Computed values

Crystal, Symmetry, Theory, Result
Ti2VPd, P4/mmm, DFT-r2SCAN, transport spin polarization (negative if minority spins dominate) 0.00 %; smallest unscreened plasma frequency for any polarisation direction 2.35 eV; highest Drude plasma frequency along any direction 3.18 eV; ρλ figure of merit 15.7 10⁻¹⁶ Ω m²; ρλ along the best axis 14.0 10⁻¹⁶ Ω m²; (ρλ)_max (worst axis) 20.6 10⁻¹⁶ Ω m²
Rh2In2Sn, P-3m1, r2SCAN+rVV10, "transport spin polarization (negative if minority spins dominate) 0.00 %; RMS Fermi velocity vF,rms 7.25 10⁵ m/s; smallest unscreened plasma frequency for any polarisation direction 4.49 eV; ρλ figure of merit 12.4 10⁻¹⁶ Ω m²; ρλ along the best axis 10.8 10⁻¹⁶ Ω m²; (ρλ)_max (worst axis) 17.8 10⁻¹⁶ Ω m²"
MoVHf, "Imma, #74", DFT-r2SCAN, transport spin polarization (negative if minority spins dominate) 0.00 %; smallest unscreened plasma frequency for any polarisation direction 3.39 eV; highest Drude plasma frequency along any direction 5.12 eV; ρλ figure of merit 10.2 10⁻¹⁶ Ω m²; ρλ along the best axis 7.4 10⁻¹⁶ Ω m²; (ρλ)_max (worst axis) 13.3 10⁻¹⁶ Ω m²
CsBa2Bi2O7, I4/mmm, DFT-r2SCAN, transport spin polarization (negative if minority spins dominate) 0.00 %; smallest unscreened plasma frequency for any polarisation direction 0.41 eV; highest Drude plasma frequency along any direction 2.65 eV; ρλ figure of merit 64.4 10⁻¹⁶ Ω m²; ρλ along the best axis 44.8 10⁻¹⁶ Ω m²; (ρλ)_max (worst axis) 532.3 10⁻¹⁶ Ω m²
NaCl-type InTe, -, r2SCAN+rVV10, "transport spin polarization (negative if minority spins dominate) 0.00 %; RMS Fermi velocity vF,rms 11.09 10⁵ m/s; smallest unscreened plasma frequency for any polarisation direction 6.77 eV; ρλ figure of merit 12.0 10⁻¹⁶ Ω m²; ρλ along the best axis 12.0 10⁻¹⁶ Ω m²; (ρλ)_max (worst axis) 12.0 10⁻¹⁶ Ω m²"
In5Bi2Te, I4/mcm, r2SCAN+rVV10, "transport spin polarization (negative if minority spins dominate) 0.00 %; RMS Fermi velocity vF,rms 5.48 10⁵ m/s; smallest unscreened plasma frequency for any polarisation direction 2.63 eV; ρλ figure of merit 21.9 10⁻¹⁶ Ω m²; ρλ along the best axis 17.8 10⁻¹⁶ Ω m²; (ρλ)_max (worst axis) 41.5 10⁻¹⁶ Ω m²"
SnNb₂C MAX phase, -, DFT-r2SCAN, transport spin polarization (negative if minority spins dominate) 0.00 %; smallest unscreened plasma frequency for any polarisation direction 3.80 eV; highest Drude plasma frequency along any direction 6.08 eV; ρλ figure of merit 11.7 10⁻¹⁶ Ω m²; ρλ along the best axis 9.6 10⁻¹⁶ Ω m²; (ρλ)_max (worst axis) 21.1 10⁻¹⁶ Ω m²
W₂Si, "Fddd, #70", DFT-r2SCAN, transport spin polarization (negative if minority spins dominate) 0.00 %; smallest unscreened plasma frequency for any polarisation direction 2.72 eV; highest Drude plasma frequency along any direction 3.95 eV; ρλ figure of merit 18.8 10⁻¹⁶ Ω m²; ρλ along the best axis 14.1 10⁻¹⁶ Ω m²; (ρλ)_max (worst axis) 26.3 10⁻¹⁶ Ω m²
ordered Hf₀.₇₅Zr₀.₂₅N, "P6₃/mmc, #194", DFT-r2SCAN, transport spin polarization (negative if minority spins dominate) 0.00 %; smallest unscreened plasma frequency for any polarisation direction 3.80 eV; highest Drude plasma frequency along any direction 4.24 eV; ρλ figure of merit 20.3 10⁻¹⁶ Ω m²; ρλ along the best axis 19.6 10⁻¹⁶ Ω m²; (ρλ)_max (worst axis) 20.6 10⁻¹⁶ Ω m²
TiBaSe₃, "P6₃/mmc, #194", r2SCAN+rVV10, "transport spin polarization (negative if minority spins dominate) 0.00 %; RMS Fermi velocity vF,rms 2.77 10⁵ m/s; smallest unscreened plasma frequency for any polarisation direction 1.02 eV; ρλ figure of merit 87.2 10⁻¹⁶ Ω m²; ρλ along the best axis 52.1 10⁻¹⁶ Ω m²; (ρλ)_max (worst axis) 131.3 10⁻¹⁶ Ω m²"
La4Sb3S, R-3m, r2SCAN+rVV10, "transport spin polarization (negative if minority spins dominate) 0.00 %; RMS Fermi velocity vF,rms 5.27 10⁵ m/s; smallest unscreened plasma frequency for any polarisation direction 1.85 eV; ρλ figure of merit 40.0 10⁻¹⁶ Ω m²; ρλ along the best axis 32.4 10⁻¹⁶ Ω m²; (ρλ)_max (worst axis) 75.2 10⁻¹⁶ Ω m²"
Zr₄ScN₄, "I4/m, #87", DFT-r2SCAN, transport spin polarization (negative if minority spins dominate) 0.00 %; smallest unscreened plasma frequency for any polarisation direction 3.53 eV; highest Drude plasma frequency along any direction 4.77 eV; ρλ figure of merit 15.8 10⁻¹⁶ Ω m²; ρλ along the best axis 12.7 10⁻¹⁶ Ω m²; (ρλ)_max (worst axis) 18.1 10⁻¹⁶ Ω m²
Ni3Zn4, P63/m, DFT-r2SCAN, transport spin polarization (negative if minority spins dominate) 0.00 %; smallest unscreened plasma frequency for any polarisation direction 4.49 eV; highest Drude plasma frequency along any direction 5.74 eV; ρλ figure of merit 10.1 10⁻¹⁶ Ω m²; ρλ along the best axis 8.0 10⁻¹⁶ Ω m²; (ρλ)_max (worst axis) 11.7 10⁻¹⁶ Ω m²
InPd₄Ge, "Pnma, #62", DFT-r2SCAN, transport spin polarization (negative if minority spins dominate) 0.00 %; smallest unscreened plasma frequency for any polarisation direction 4.49 eV; highest Drude plasma frequency along any direction 5.49 eV; ρλ figure of merit 14.0 10⁻¹⁶ Ω m²; ρλ along the best axis 10.9 10⁻¹⁶ Ω m²; (ρλ)_max (worst axis) 17.0 10⁻¹⁶ Ω m²
ZnNi₆Sb, "Fm-3m, #225", DFT-r2SCAN, transport spin polarization (negative if minority spins dominate) 11 %; smallest unscreened plasma frequency for any polarisation direction 3.41 eV; highest Drude plasma frequency along any direction 3.41 eV; ρλ figure of merit 16.4 10⁻¹⁶ Ω m²; ρλ along the best axis 16.4 10⁻¹⁶ Ω m²; (ρλ)_max (worst axis) 16.4 10⁻¹⁶ Ω m²
GaCo₃Ge₂, "P6/mmm, #191", DFT-r2SCAN, transport spin polarization (negative if minority spins dominate) 0.00 %; smallest unscreened plasma frequency for any polarisation direction 2.10 eV; highest Drude plasma frequency along any direction 4.66 eV; ρλ figure of merit 21.3 10⁻¹⁶ Ω m²; ρλ along the best axis 11.0 10⁻¹⁶ Ω m²; (ρλ)_max (worst axis) 39.8 10⁻¹⁶ Ω m²
WSi, Cmcm, DFT-r2SCAN, transport spin polarization (negative if minority spins dominate) 0.00 %; smallest unscreened plasma frequency for any polarisation direction 3.45 eV; highest Drude plasma frequency along any direction 4.43 eV; ρλ figure of merit 16.8 10⁻¹⁶ Ω m²; ρλ along the best axis 14.1 10⁻¹⁶ Ω m²; (ρλ)_max (worst axis) 20.6 10⁻¹⁶ Ω m²
BiBeHf, "P4/nmm, #129", r2SCAN+rVV10, "transport spin polarization (negative if minority spins dominate) 0.00 %; RMS Fermi velocity vF,rms 5.55 10⁵ m/s; smallest unscreened plasma frequency for any polarisation direction 4.31 eV; ρλ figure of merit 14.7 10⁻¹⁶ Ω m²; ρλ along the best axis 14.1 10⁻¹⁶ Ω m²; (ρλ)_max (worst axis) 16.2 10⁻¹⁶ Ω m²"
Li6Cd3Tl, P21/m, DFT-r2SCAN, transport spin polarization (negative if minority spins dominate) 0.00 %; smallest unscreened plasma frequency for any polarisation direction 4.31 eV; highest Drude plasma frequency along any direction 5.68 eV; ρλ figure of merit 15.9 10⁻¹⁶ Ω m²; ρλ along the best axis 12.8 10⁻¹⁶ Ω m²; (ρλ)_max (worst axis) 20.4 10⁻¹⁶ Ω m²
NbTi₄N₄, "I4/m, #87", DFT-r2SCAN, transport spin polarization (negative if minority spins dominate) 0.00 %; smallest unscreened plasma frequency for any polarisation direction 2.77 eV; highest Drude plasma frequency along any direction 4.07 eV; ρλ figure of merit 14.6 10⁻¹⁶ Ω m²; ρλ along the best axis 12.3 10⁻¹⁶ Ω m²; (ρλ)_max (worst axis) 23.5 10⁻¹⁶ Ω m²
Nb₂ZrH₆, "Immm, #71", DFT-r2SCAN, transport spin polarization (negative if minority spins dominate) 0.00 %; smallest unscreened plasma frequency for any polarisation direction 3.81 eV; highest Drude plasma frequency along any direction 4.24 eV; ρλ figure of merit 13.9 10⁻¹⁶ Ω m²; ρλ along the best axis 12.8 10⁻¹⁶ Ω m²; (ρλ)_max (worst axis) 16.1 10⁻¹⁶ Ω m²
GaRhSc₂, "P4/mmm, #123", DFT-r2SCAN, transport spin polarization (negative if minority spins dominate) 0.00 %; smallest unscreened plasma frequency for any polarisation direction 4.57 eV; highest Drude plasma frequency along any direction 4.79 eV; ρλ figure of merit 12.8 10⁻¹⁶ Ω m²; ρλ along the best axis 12.7 10⁻¹⁶ Ω m²; (ρλ)_max (worst axis) 12.9 10⁻¹⁶ Ω m²
PbPdSr, "Pnma, #62", DFT-r2SCAN, transport spin polarization (negative if minority spins dominate) 0.00 %; smallest unscreened plasma frequency for any polarisation direction 2.75 eV; highest Drude plasma frequency along any direction 3.42 eV; ρλ figure of merit 24.8 10⁻¹⁶ Ω m²; ρλ along the best axis 21.4 10⁻¹⁶ Ω m²; (ρλ)_max (worst axis) 33.6 10⁻¹⁶ Ω m²
thiospinel Ti₂CuS₄, "Fd-3m, #227", DFT-r2SCAN, transport spin polarization (negative if minority spins dominate) 47 %; smallest unscreened plasma frequency for any polarisation direction 2.31 eV; highest Drude plasma frequency along any direction 2.31 eV; ρλ figure of merit 27.6 10⁻¹⁶ Ω m²; ρλ along the best axis 27.6 10⁻¹⁶ Ω m²; (ρλ)_max (worst axis) 27.6 10⁻¹⁶ Ω m²
GaIrLa₂, "P2₁/m, #11", DFT-r2SCAN, transport spin polarization (negative if minority spins dominate) 0.00 %; smallest unscreened plasma frequency for any polarisation direction 2.72 eV; highest Drude plasma frequency along any direction 3.90 eV; ρλ figure of merit 18.4 10⁻¹⁶ Ω m²; ρλ along the best axis 13.5 10⁻¹⁶ Ω m²; (ρλ)_max (worst axis) 23.7 10⁻¹⁶ Ω m²
Sc2PdAl, Fm-3m, DFT-r2SCAN, transport spin polarization (negative if minority spins dominate) 0.00 %; smallest unscreened plasma frequency for any polarisation direction 5.01 eV; highest Drude plasma frequency along any direction 5.01 eV; ρλ figure of merit 11.3 10⁻¹⁶ Ω m²; ρλ along the best axis 11.3 10⁻¹⁶ Ω m²; (ρλ)_max (worst axis) 11.3 10⁻¹⁶ Ω m²
ThLaTe₆, "Amm2, #38", DFT-r2SCAN, "transport spin polarization (negative if minority spins dominate) 0.00 %; smallest unscreened plasma frequency for any polarisation direction 0.17 eV; highest Drude plasma frequency along any direction 6.71 eV; ρλ figure of merit 22.0 10⁻¹⁶ Ω m²; ρλ along the best axis 14.6 10⁻¹⁶ Ω m²; RMS Fermi velocity vF,rms 13.34 10⁵ m/s"
CaPt3Ge, P4/nmm, r2SCAN+rVV10, "transport spin polarization (negative if minority spins dominate) 0.00 %; RMS Fermi velocity vF,rms 5.30 10⁵ m/s; smallest unscreened plasma frequency for any polarisation direction 2.61 eV; ρλ figure of merit 29.7 10⁻¹⁶ Ω m²; ρλ along the best axis 20.0 10⁻¹⁶ Ω m²; (ρλ)_max (worst axis) 39.3 10⁻¹⁶ Ω m²"
Ru₂ScP₂, "I4/mmm, #139", DFT-r2SCAN, transport spin polarization (negative if minority spins dominate) 0.00 %; smallest unscreened plasma frequency for any polarisation direction 3.87 eV; highest Drude plasma frequency along any direction 5.26 eV; ρλ figure of merit 15.3 10⁻¹⁶ Ω m²; ρλ along the best axis 11.3 10⁻¹⁶ Ω m²; (ρλ)_max (worst axis) 18.5 10⁻¹⁶ Ω m²
TiScN₂, "R-3m, #166", DFT-r2SCAN, transport spin polarization (negative if minority spins dominate) 0.00 %; smallest unscreened plasma frequency for any polarisation direction 5.59 eV; highest Drude plasma frequency along any direction 5.74 eV; ρλ figure of merit 9.9 10⁻¹⁶ Ω m²; ρλ along the best axis 9.9 10⁻¹⁶ Ω m²; (ρλ)_max (worst axis) 9.9 10⁻¹⁶ Ω m²
Ti₂As₃Se, "P4mm, #99", DFT-r2SCAN, transport spin polarization (negative if minority spins dominate) 0.00 %; smallest unscreened plasma frequency for any polarisation direction 1.21 eV; highest Drude plasma frequency along any direction 4.66 eV; ρλ figure of merit 24.4 10⁻¹⁶ Ω m²; ρλ along the best axis 17.3 10⁻¹⁶ Ω m²; (ρλ)_max (worst axis) 137.3 10⁻¹⁶ Ω m²
ZrLiAs, "P4/nmm, #129", r2SCAN+D4, "transport spin polarization (negative if minority spins dominate) 0.00 %; RMS Fermi velocity vF,rms 3.77 10⁵ m/s; Drude plasma frequency for E ∥ a 2.75 eV; plasma frequency ωp along b 2.75 eV; ħω_p,c 3.60 eV; smallest unscreened plasma frequency for any polarisation direction 2.75 eV"